Crystal; System; Functional; Remark; Result
clean Al(111); N atom (bonded to 2 H and N, and to Al of the surface) of intact adsorbed N2H4, adsorption density 0.91 nm⁻²; PBEsol ΔSCF on r2SCAN+rVV10 geometries; its lab check passed, but had no case like this; N 1s binding energy (referenced to the Fermi level, calibrated to one measured line) 401.19 eV
otherwise H-passivated Si(001)-(2 × 1) surface; "reaction GeCl3* + H* → GeCl2* + HCl(g) (elimination from an adsorbed fragment; the group's Cl leaves with the other site's H) at the two atoms of one dimer (Si-GeCl3 and Si-H), 2.36 nm² supercell"; HSE06-D3(BJ)//r2SCAN+rVV10; "its k-points omit Γ, so the gap may be too wide; the saddle may be that of another motion"; calculated thin-slab band gap including surface states at the transition state 1.08 eV
otherwise H-saturated diamond(001)-2×1 slab; reaction H(g) + SiH3* → SiH2* + H2(g) (abstraction by a radical) at a surface C atom, H bonded to a neighbouring C, A = 1.01 nm² per cell; ωB97M-V//r2SCAN+rVV10 with a CCSD(T) cluster correction; not checked against measurements; "ΔE_ads before reaction (negative if bound) 0.02 eV; reaction energy from separated reactants to separated products -0.58 eV; reaction energy excluding product desorption (separated reactants to adsorbed products) -0.64 eV; desorption energy E_des (gaseous product) 0.06 eV"
lone In atom on free-standing graphene with a single C vacancy, strained by +4% biaxially; as adsorbed, periodic sheet model with 71 atoms; r2SCAN+rVV10; -; work function of the atom-bearing side 4.60 eV